compound & symmetry & system & theory & shortest Mg–Mg distance [Å] \\
\hline
Ge2MgSb7Te14 & No. 6 & close pair & r²SCAN+rVV10 & 4.222 \\
Au4MgIn7 & Amm2 & middle pair & r2SCAN & 4.598 \\